Simulation summary

monoclinic GaAlO<sub>3</sub>, chromium at the gallium position | r²SCAN with HSE06 band edges | ZPL energy for hole capture by the 0 charge state 2.84 eV | relaxation energy E<sub>rel</sub> (hole capture, initial charge 0) 1.26 eV | ⟨ħω⟩ (h⁺ capture, initial q = 0) 76 meV | lower bound on the HR factor for hole capture at charge 0 16.6 | classical barrier for nonradiative hole capture in charge state 0 0.49 eV | luminescence band maximum for radiative capture of a hole by the defect with charge 0 1.58 eV
BiMg<sub>2</sub>O<sub>2</sub>(PO<sub>4</sub>) (space group Pnma), magnesium-site vacancy, Wyckoff site 4c, atomic coordinates 0.41, 0.25, 0.8 | r²SCAN with HSE06 band edges (remark: further charges may be stable) | E<sub>ZPL</sub> (electron capture, initial charge -1) 3.21 eV | lattice relaxation energy for electron capture by the -1 charge state 1.12 eV | average phonon energy ⟨ħω⟩ for electron trapping at a defect of charge -1 52 meV | lower limit on the Huang–Rhys factor for electron capture by a center of charge -1 21.5 | classical CC-diagram barrier to nonradiative electron trapping by a defect of charge -1 0.97 eV | emission maximum assuming radiative electron capture by a center of charge -1 2.08 eV
CsNiCl3-type cesium cadmium tribromide, hydrogen interstitial | r²SCAN+rVV10 with HSE06 band edges | ZPL energy for hole capture by the -1 charge state 2.14 eV | relaxation energy E<sub>rel</sub> (hole capture, initial charge -1) 1.32 eV | ⟨ħω⟩ (h⁺ capture, initial q = -1) 29 meV | lower bound on the HR factor for hole capture at charge -1 45.1 | classical barrier for nonradiative hole capture in charge state -1 0.13 eV | luminescence band maximum for radiative capture of a hole by the defect with charge -1 0.83 eV
C<sub>10</sub>H<sub>12</sub>CdN<sub>4</sub>O<sub>4</sub> (space group P-1), sulfur at the oxygen position, on the 2i (0.13, 0.29, 0.89) site | r²SCAN+rVV10 with HSE06 band edges (remark: further charges may be stable) | E<sub>ZPL</sub> (electron capture, initial charge +1) 3.83 eV | lattice relaxation energy for electron capture by the +1 charge state 0.77 eV | average phonon energy ⟨ħω⟩ for electron trapping at a defect of charge +1 82 meV | classical CC-diagram barrier to nonradiative electron trapping by a defect of charge +1 3.02 eV | emission maximum assuming radiative electron capture by a center of charge +1 3.06 eV | emission FWHM at 300 K for electron capture in charge state +1 0.62 eV
TiSn3O8 (space group Immm), interstitial H | r²SCAN with HSE06 band edges (remark: further charges may be stable) | ZPL energy for hole capture by the 0 charge state 3.10 eV | relaxation energy E<sub>rel</sub> (hole capture, initial charge 0) 0.78 eV | ⟨ħω⟩ (h⁺ capture, initial q = 0) 78 meV | lower bound on the HR factor for hole capture at charge 0 10.0 | classical barrier for nonradiative hole capture in charge state 0 1.74 eV | luminescence band maximum for radiative capture of a hole by the defect with charge 0 2.33 eV
stannite-type copper zinc tin sulphide, antimony at the tin position | r²SCAN with HSE06 band edges | ZPL energy for hole capture by the 0 charge state 0.61 eV | relaxation energy E<sub>rel</sub> (hole capture, initial charge 0) 0.18 eV | ⟨ħω⟩ (h⁺ capture, initial q = 0) 30 meV | lower bound on the HR factor for hole capture at charge 0 5.8 | classical barrier for nonradiative hole capture in charge state 0 0.27 eV | luminescence band maximum for radiative capture of a hole by the defect with charge 0 0.44 eV
BeSeO3·H2O (space group P212121), Ga on Be's site | r²SCAN with HSE06 band edges (remark: further charges may be stable) | ZPL energy for hole capture by the -1 charge state 3.61 eV | relaxation energy E<sub>rel</sub> (hole capture, initial charge -1) 1.69 eV | ⟨ħω⟩ (h⁺ capture, initial q = -1) 65 meV | classical barrier for nonradiative hole capture in charge state -1 0.54 eV | luminescence band maximum for radiative capture of a hole by the defect with charge -1 1.92 eV | full width at half maximum of the emission band at 300 K for hole capture at charge -1 0.85 eV
Cs2SO4 (space group Pnma), interstitial Li | r²SCAN with HSE06 band edges (remark: further charges may be stable) | ZPL energy for hole capture by the 0 charge state 4.93 eV | relaxation energy E<sub>rel</sub> (hole capture, initial charge 0) 3.58 eV | ⟨ħω⟩ (h⁺ capture, initial q = 0) 53 meV | lower bound on the HR factor for hole capture at charge 0 68.2 | classical barrier for nonradiative hole capture in charge state 0 0.13 eV | luminescence band maximum for radiative capture of a hole by the defect with charge 0 1.35 eV
gallium orthoniobate (space group C2/m), niobium-site vacancy | r²SCAN with HSE06 band edges (remark: further charges may be stable) | ZPL energy for hole capture by the -2 charge state 2.89 eV | relaxation energy E<sub>rel</sub> (hole capture, initial charge -2) 1.11 eV | ⟨ħω⟩ (h⁺ capture, initial q = -2) 77 meV | classical barrier for nonradiative hole capture in charge state -2 0.72 eV | luminescence band maximum for radiative capture of a hole by the defect with charge -2 1.79 eV | full width at half maximum of the emission band at 300 K for hole capture at charge -2 0.72 eV
ditin(II) oxide sulfate (space group P-42<sub>1</sub>c), carbon at the oxygen position, at (0.17, 0.19, 0.65) on a 8e lattice site | r²SCAN with HSE06 band edges | E<sub>ZPL</sub> (electron capture, initial charge -1) 2.33 eV | lattice relaxation energy for electron capture by the -1 charge state 1.04 eV | average phonon energy ⟨ħω⟩ for electron trapping at a defect of charge -1 62 meV | classical CC-diagram barrier to nonradiative electron trapping by a defect of charge -1 0.40 eV | emission maximum assuming radiative electron capture by a center of charge -1 1.29 eV | emission FWHM at 300 K for electron capture in charge state -1 0.66 eV
ZrSi<sub>2</sub>O<sub>6</sub> (space group C2/c), silicon antisite on the zirconium site | r²SCAN with HSE06 band edges (remark: further charges may be stable) | E<sub>ZPL</sub> (electron capture, initial charge +1) 5.52 eV | lattice relaxation energy for electron capture by the +1 charge state 1.80 eV | average phonon energy ⟨ħω⟩ for electron trapping at a defect of charge +1 72 meV | lower limit on the Huang–Rhys factor for electron capture by a center of charge +1 25.1 | classical CC-diagram barrier to nonradiative electron trapping by a defect of charge +1 1.92 eV | emission maximum assuming radiative electron capture by a center of charge +1 3.72 eV
orthorhombic LaScO3 (space group Pnma), Zr on La's site | r²SCAN with HSE06 band edges | ZPL energy for hole capture by the 0 charge state 5.00 eV | relaxation energy E<sub>rel</sub> (hole capture, initial charge 0) 1.25 eV | ⟨ħω⟩ (h⁺ capture, initial q = 0) 54 meV | classical barrier for nonradiative hole capture in charge state 0 2.82 eV | luminescence band maximum for radiative capture of a hole by the defect with charge 0 3.75 eV | full width at half maximum of the emission band at 300 K for hole capture at charge 0 0.69 eV
Ag2SnTeS2 (space group Imm2), F on Te's site | r²SCAN+rVV10 with HSE06 band edges | E<sub>ZPL</sub> (electron capture, initial charge +1) 0.50 eV | lattice relaxation energy for electron capture by the +1 charge state 0.34 eV | average phonon energy ⟨ħω⟩ for electron trapping at a defect of charge +1 15 meV | lower limit on the Huang–Rhys factor for electron capture by a center of charge +1 22.8 | classical CC-diagram barrier to nonradiative electron trapping by a defect of charge +1 0.02 eV
β-distrontium silicate, aluminum at the silicon position | HSE | E<sub>ZPL</sub> (electron capture, initial charge 0) 5.07 eV | lattice relaxation energy for electron capture by the 0 charge state 1.63 eV | average phonon energy ⟨ħω⟩ for electron trapping at a defect of charge 0 59 meV | lower limit on the Huang–Rhys factor for electron capture by a center of charge 0 27.8 | classical CC-diagram barrier to nonradiative electron trapping by a defect of charge 0 1.82 eV | emission maximum assuming radiative electron capture by a center of charge 0 3.44 eV
Cu<sub>2</sub>SiSeS<sub>2</sub> (space group Imm2), promethium at the copper position | r²SCAN with HSE06 band edges (remark: further charges may be stable) | ZPL energy for hole capture by the 0 charge state 1.05 eV | relaxation energy E<sub>rel</sub> (hole capture, initial charge 0) 0.50 eV | luminescence band maximum for radiative capture of a hole by the defect with charge 0 0.55 eV | full width at half maximum of the emission band at 300 K for hole capture at charge 0 0.40 eV
BiCuO<sub>2</sub> (space group P2<sub>1</sub>/m), oxygen-site vacancy, at (0.8, 0.25, 0.92) on a 2e lattice site | r²SCAN+rVV10 with HSE06 band edges (remark: further charges may be stable) | E<sub>ZPL</sub> (electron capture, initial charge +2) 0.97 eV | lattice relaxation energy for electron capture by the +2 charge state 0.95 eV | average phonon energy ⟨ħω⟩ for electron trapping at a defect of charge +2 22 meV | lower limit on the Huang–Rhys factor for electron capture by a center of charge +2 44.2 | classical CC-diagram barrier to nonradiative electron trapping by a defect of charge +2 0.00 eV